Compound & Space group & Functional & Result \\
\hline
Ba3BiIr2O9 & C2/c & r2SCAN & mean Bader atomic volume of barium 23.1 Å³; mean Bader atomic volume of bismuth 15.7 Å³; mean Bader atomic volume of iridium 11.4 Å³; mean Bader atomic volume of oxygen 13.1 Å³ \\
La2Pd3AgGa4 & P-4m2 & r2SCAN & bulk modulus K 102 GPa \\
Co3PdAl4 & P4/mmm & r2SCAN & C_abs/V of a small sphere in water (400–700 nm) 20 μm²/μm³; C_abs/V of a small sphere in water (700–1350 nm) 8.3 μm²/μm³ \\
C4H7N8NaO3 & P-1 & r²SCAN+rVV10 & shear modulus 10.9 GPa; tensile modulus 28.9 GPa; Poisson's ratio (μ) 0.32; volumetric mass density 1.83 g cm⁻³; bulk modulus 22.8 GPa; universal anisotropy index A^U 8.3 \\
CrSnRuO6 & P4_2nm & r²SCAN+U shifted to the HSE06 gap & ordinary index no at 589 nm (E ⊥ c) 2.68; refractive index along the c axis at 589 nm 3.48 \\
RbPb2Ta3O10 & P4/mmm & r2SCAN & electron occupation of the 5d subshell per tantalum atom 2.4; band center ε_5d − E_VBM of occupied Ta states -3.93 eV; electron occupation of the 2p subshell per oxygen atom 4.9; band center ε_2p − E_VBM of occupied O states -2.57 eV \\
PdAgAu2 & Fm-3m & r2SCAN & L* value 80; a* 2; b* (CIELAB color) 3; chroma in the CIE L*a*b* colour space 4 \\
MnAlF5 & Cmcm & r²SCAN+U & electron DOS mass mde 0.64 m₀; effective density of states for electrons at T = 300 K 1.3e+19 cm⁻³; energy distance to the next-lowest conduction band with the same spin orientation 0.65 eV; mh 26 m₀; valence-band density-of-states effective mass 24 m₀; effective density of states at the valence band edge at 300 K 3e+21 cm⁻³ \\
Ti4CuAl3 & Pmma & r2SCAN & average Bader charge of Ti 0.85 e; average Bader charge of Cu -1.32 e; average Bader charge of Al -0.69 e \\
NaCuScCl5 & C2/c & r2SCAN & electron occupation of the 3d subshell per copper atom 9.8; band center ε_3d − E_VBM of occupied Cu states -0.51 eV; electron occupation of the 3d subshell per scandium atom 1.5; electron occupation of the 3p subshell per chlorine atom 5.6; band center ε_3p − E_VBM of occupied Cl states -3.90 eV \\
BiSbTeO6 & P-31c & r2SCAN & calculated energy band gap 1.7 eV \\
PdPtCuAl & Pmmm & r2SCAN & atomic volume 14 Å^3/atom \\